Calculations on Ru(chd)(CO)3 adsorbed on Ru(10-11) (chd: 1,3-cyclohexadiene) with rev-vdW-DF2 (remark: some starts fell apart, so it may be short-lived) yield a d$_{min}$(Ru_ads-Ru_surf) of 2.67 Å, a shortest C–Ru bond length between adsorbate and surface of 1.99 Å, a shortest H–Ru bond length between adsorbate and surface of 1.89 Å, a shortest O–Ru bond length between adsorbate and surface of 2.23 Å, a longest ruthenium-carbon bond length in the adsorbate of 2.30 Å and a largest C-C bond length inside the adsorbate of 1.53 Å.